Calculated properties

formula; symmetry; system; theory; remark; result
m-HfO2; -; Cu interstitial defect, M_tot = 1 μ_B at q = +2, M_tot = 0 μ_B at q = +1; HSE06 hybrid DFT; "one vibration describes it poorly; such barriers missed their lab check, and real ones can be far lower"; "classical electron capture barrier at charge +2 from the configuration coordinate diagram 2.07 eV; Marcus barrier height for electron trapping at the defect with charge +2 0.37 eV"
diamond cubic Si; Fd-3m, #227; substitutional Ge atom next to a H interstitial defect, total magnetic moment 1 μB for q = 0 and 0 μB for q = -1, metastable configuration at q = 0; r2SCAN meta-GGA; "one charge is never the lowest (negative U); from an extrapolated curve; such barriers missed their lab check, and real ones can be far lower"; "classical electron capture barrier at charge 0 from the configuration coordinate diagram 0.42 eV; classical hole capture barrier at charge -1 from the configuration coordinate diagram 0.07 eV"
β-Si3N4; P63/m, #176; Ir interstitial defect, total magnetic moment 1 μB for q = -2 and 0 μB for q = -3, metastable configuration at q = -2; HISS; "one charge is never the lowest (negative U); the carrier changes its orbital on the way; such barriers missed their lab check, and real ones can be far lower"; "classical electron capture barrier at charge -2 from the configuration coordinate diagram 0.13 eV; Marcus barrier height for electron trapping at the defect with charge -2 0.14 eV; Eb (Marcus), hole capture, q = -3 2.10 eV"
α-quartz SiO2; P3221; S on O's site, net spin 1 μB at charge +1 and 0 μB at charge 0; HISS; such barriers missed their lab check, and real ones can be far lower; "classical hole capture barrier at charge 0 from the configuration coordinate diagram 0.30 eV; Eb (Marcus), hole capture, q = 0 0.25 eV"
wurtzite GaN; -; Mo interstitial defect, total magnetic moment 2 μB for q = +4 and 3 μB for q = +3, metastable configuration at q = +4; DD-r2SCAN; "from an extrapolated curve; such barriers missed their lab check, and real ones can be far lower"; classical electron capture barrier at charge +4 from the configuration coordinate diagram 1.50 eV
4H-SiC; P63mc; Ta on Si's site, on the quasi-cubic site of Si, net spin 0 μB at charge +1 and 1 μB at charge 0; r2SCAN meta-GGA; "from an extrapolated curve; such barriers missed their lab check, and real ones can be far lower"; classical electron capture barrier at charge +1 from the configuration coordinate diagram 0.02 eV
indium gallium zinc oxide InGaZnO4; P2/m, #10; substitutional W on the Ga site, no cation disorder, net spin moment per supercell 0 μB in charge state +3 and 1 μB in charge state +2; HSE06 hybrid DFT; "from an extrapolated curve; such barriers missed their lab check, and real ones can be far lower"; "classical electron capture barrier at charge +3 from the configuration coordinate diagram 0.02 eV; Marcus barrier height for electron trapping at the defect with charge +3 0.02 eV; Eb (Marcus), hole capture, q = +2 0.32 eV"
bixbyite In2O3; Ia-3, #206; substitutional Al on the In site, 6-fold O-coordinated In site, mean distance 2.19 Å, total magnetic moment 1 μB for q = +1 and 0 μB for q = 0, metastable configuration for q = 0; HISS; "the carrier changes its orbital on the way; the host also self-traps holes; from an extrapolated curve; such barriers missed their lab check, and real ones can be far lower"; classical hole capture barrier at charge 0 from the configuration coordinate diagram 0.02 eV